First-principles data

With DFT (PBEsol), we obtain for tetragonal LaPd2P2 in I4/mmm a formation enthalpy of -1.08 eV atom⁻¹. Calculations on rhombohedral ordered Cd0.4Zn0.6S0.8Se0.2 in R3m (at 1 GPa) with DFT (PBEsol) yield a cell volume per atom of 21.7 A^3/atom.